{"compound": "TiMoS2Se2", "space_group": "P3m1", "system": "As substituting for S (next to 3 Mo), 25% As", "method": "GFN1-xTB (tight binding)", "density of states within about 0.4 eV of the Fermi level [states/eV per atom]": 0.725}
{"compound": "Ti4C3N", "space_group": "R-3m", "method": "DFT (r2SCAN)", "density of states within about 0.4 eV of the Fermi level [states/eV per atom]": 0.196}
{"compound": "ThAu2Al2", "space_group": "P4/nmm", "system": "neutral Au-on-Th antisite, 30-atom cell", "method": "DFT (r2SCAN)", "density of states within about 0.4 eV of the Fermi level [states/eV per atom]": 0.404}
{"compound": "trigonal hafnium(IV) telluride (HfTe2)", "space_group": "P-3m1, No. 164", "system": "substitutional P on the Te site (P_Te), sublattice concentration 1/18", "method": "optB88-vdW", "density of states within about 0.4 eV of the Fermi level [states/eV per atom]": 0.242}
{"compound": "orthorhombic Cd8 Mg3 Pd2 Pt2 Zn1", "space_group": "Fmm2, No. 42", "method": "DFT (r2SCAN)", "density of states within about 0.4 eV of the Fermi level [states/eV per atom]": 0.348}
{"compound": "monoclinic ordered Ni2Ge0.25Si0.75", "space_group": "Pm, No. 6", "system": "substitutional Zn on the Ni site (Zn_Ni) (site 5 of 8), sublattice concentration 1/16", "method": "DFT (PBEsol)", "density of states within about 0.4 eV of the Fermi level [states/eV per atom]": 0.427}
{"compound": "tetragonal Cu3 Li1", "space_group": "I4/mmm, No. 139", "method": "DFT (r2SCAN)", "remark": "doubtful", "density of states within about 0.4 eV of the Fermi level [states/eV per atom]": 0.307}
{"compound": "Hf2CN", "space_group": "P-3m1", "system": "neutral Hf vacancy, 36-atom cell", "method": "optB88-vdW", "density of states within about 0.4 eV of the Fermi level [states/eV per atom]": 0.290}
{"compound": "tetragonal tungsten silicide", "system": "substitutional Al on the Si site (Al_Si), sublattice concentration 1/18", "method": "DFT (r2SCAN)", "remark": "doubtful", "density of states within about 0.4 eV of the Fermi level [states/eV per atom]": 0.154}
{"compound": "rhombohedral C5 Hf2 Ta2 V1", "space_group": "R3m, No. 160", "method": "DFT (PBEsol)", "density of states within about 0.4 eV of the Fermi level [states/eV per atom]": 0.318}
{"compound": "α-MgPd3", "method": "LAK", "remark": "doubtful", "density of states within about 0.4 eV of the Fermi level [states/eV per atom]": 0.640}
{"compound": "Nb1 S4 W1", "system": "substitutional P on the S site (P_S) (next to 1 Nb and 2 W) in a sheet, 4.17% P-doped", "method": "DFT (PBE)", "density of states within about 0.4 eV of the Fermi level [states/eV per atom]": 0.474}
{"compound": "orthorhombic C3 Ge1 Pb2 Si2", "space_group": "Fmm2, No. 42", "method": "DFT (PBEsol)", "density of states within about 0.4 eV of the Fermi level [states/eV per atom]": 0.295}
{"compound": "trigonal Ge5 Sn1", "space_group": "P3m1, No. 156", "system": "neutral Ge interstitial (Ge_i), 24-atom simulation cell", "method": "DFT (PBE)", "remark": "doubtful", "density of states within about 0.4 eV of the Fermi level [states/eV per atom]": 0.262}
{"compound": "SrBaNb2O6", "space_group": "Fm-3m", "system": "neutral O vacancy, 30-atom cell", "method": "DFT (PBE)", "density of states within about 0.4 eV of the Fermi level [states/eV per atom]": 0.321}
{"compound": "monoclinic Ir1 O10 Ru1 W2", "space_group": "Cm, No. 8", "method": "DFT (PBE)", "density of states within about 0.4 eV of the Fermi level [states/eV per atom]": 0.233}
{"compound": "cubic C3 Hf4 N1", "space_group": "Pm-3m, No. 221", "system": "neutral C monovacancy (V_C), 32-atom simulation cell", "method": "DFT (r2SCAN)", "density of states within about 0.4 eV of the Fermi level [states/eV per atom]": 0.180}
{"compound": "trigonal N1 Nb1 Ta1", "space_group": "P3m1, No. 156", "system": "substitutional Mo on the Ta site (Mo_Ta), sublattice concentration 1/9", "method": "DFT (PBE)", "density of states within about 0.4 eV of the Fermi level [states/eV per atom]": 0.437}
{"compound": "orthorhombic O4 Ta1 Ti1", "space_group": "Pmn21, No. 31", "method": "DFT (PBE)", "density of states within about 0.4 eV of the Fermi level [states/eV per atom]": 0.434, "spin polarisation near the Fermi level [%]": 34.99, "largest spin moment on one atom [μB]": 0.434}
{"compound": "cubic Al1 Nb1 Ru2", "space_group": "Fm-3m, No. 225", "system": "neutral Al monovacancy (V_Al), 32-atom simulation cell", "method": "DFT (r2SCAN)", "density of states within about 0.4 eV of the Fermi level [states/eV per atom]": 0.339}
{"compound": "orthorhombic O6 Re1 W1", "space_group": "Pmma, No. 51", "method": "PW91", "density of states within about 0.4 eV of the Fermi level [states/eV per atom]": 0.142}
{"compound": "hexagonal molybdenum monoarsenide (MoAs)", "space_group": "P63/mmc, No. 194", "method": "DFT (PBE)", "density of states within about 0.4 eV of the Fermi level [states/eV per atom]": 0.492}
{"compound": "trigonal N2 Ti1 W1", "space_group": "P-3m1, No. 164", "system": "neutral W monovacancy (V_W), 36-atom simulation cell", "method": "DFT (r2SCAN)", "density of states within about 0.4 eV of the Fermi level [states/eV per atom]": 0.356}
{"compound": "face-centered cubic platinum", "method": "DFT (r2SCAN)", "density of states within about 0.4 eV of the Fermi level [states/eV per atom]": 1.501}
{"compound": "ThPd4Al8", "space_group": "C2/m", "system": "Fe substituting for Pd, 1 in 8", "method": "DFT (r2SCAN)", "density of states within about 0.4 eV of the Fermi level [states/eV per atom]": 0.354}
{"compound": "tetragonal Ag2 Al9 Cu1", "space_group": "P4/mmm, No. 123", "method": "revPBE", "remark": "doubtful", "density of states within about 0.4 eV of the Fermi level [states/eV per atom]": 0.379}
{"compound": "tetragonal Ge2 Pd2 Sr1", "space_group": "I4/mmm, No. 139", "system": "substitutional As on the Ge site (As_Ge), sublattice concentration 1/10", "method": "DFT (PBEsol)", "density of states within about 0.4 eV of the Fermi level [states/eV per atom]": 0.534}
{"compound": "orthorhombic Ce1 Ge2 Lu1 Mg1", "space_group": "Cmmm, No. 65", "method": "DFT (PBE)", "density of states within about 0.4 eV of the Fermi level [states/eV per atom]": 1.240, "spin polarisation near the Fermi level [%]": 46.91, "largest spin moment on one atom [μB]": 0.471}
{"compound": "hexagonal Mo1 Nb1 Se4", "space_group": "P-6m2, No. 187", "system": "neutral Nb monovacancy (V_Nb), 24-atom simulation cell", "method": "GFN1-xTB (tight binding)", "density of states within about 0.4 eV of the Fermi level [states/eV per atom]": 0.632}
{"compound": "tetragonal Co1 Fe2 Ni1", "space_group": "P4/mmm, No. 123", "system": "substitutional Ga on the Co site (Ga_Co), 25% Ga-doped", "method": "DFT (PBEsol)", "density of states within about 0.4 eV of the Fermi level [states/eV per atom]": 0.981, "spin polarisation near the Fermi level [%]": -24.57, "net spin moment of the cell [μB]": 25.48, "largest spin moment on one atom [μB]": 2.398}
{"compound": "trigonal Fe1 Ni4 Pt1", "space_group": "P3m1, No. 156", "method": "WC", "density of states within about 0.4 eV of the Fermi level [states/eV per atom]": 1.269, "spin polarisation near the Fermi level [%]": -61.95, "largest spin moment on one atom [μB]": 2.576}
{"compound": "tetragonal tetrapalladium sulfide (Pd4S)", "space_group": "P-421c, No. 114", "system": "substitutional Se on the S site (Se_S), sublattice concentration 1/8", "method": "AM05", "density of states within about 0.4 eV of the Fermi level [states/eV per atom]": 0.605}